DFT results

Br2 Li2 O1 Rb2 (I4/mmm)
functional: vdW-DF2
volume: 26 Å³ per atom

ordered SnS$_{1.5}$Te$_{0.5}$ (C2/m)
functional: r²SCAN+D3(BJ)
volume: 26 Å³ per atom